DFT results

formula; space group; system; method; remark; result
InAl2As3; Cc; Mg on In's site; r²SCAN+rVV10 with HSE06 band edges; -; "transition level above valence band (0/-1) 0.04 eV; transition level below conduction band (0/-1) 1.99 eV"
Na5Pr4Si4O16F; I-4; point defect H_i; r²SCAN with HSE06 band edges; 4f levels left out; "transition level above valence band (+1/-1) 4.09 eV; transition level below conduction band (+1/-1) 2.15 eV"